- Zr at the Mo(110)/Si-terminated 3C-SiC(111) coincidence interface, most stable solute position, Γ = 1/0.84 atoms/nm², 6:5 interface supercell, twisted by 19.5°, SiC lattice strained 2.3% and 0.2%: DFT (r2SCAN) (remark: an idealized interface, with no sites tried inside the SiC) nearest Mo neighbour distance from the Zr solute 2.54 Å, nearest C neighbour distance from the Zr solute 2.57 Å, nearest Si neighbour distance from the Zr solute 2.71 Å, Bader charge of the zirconium solute 1.41 e, Hirshfeld magnetic moment of the zirconium solute 0.00 μ_B, atomic volume of the Zr solute (Voronoi) 18.5 Å³